DFT results

## non-crystalline InGaZnO₄, O atom (bonded to 2 In and 2 Zn at 1.94 to 2.17 Å), defect-free, melt-quenched sample 1
HSE06 on r2SCAN geometries results
remark: such values missed their lab check; a learned potential made the glass
oxygen-17 quadrupolar coupling C_Q: 1.92 MHz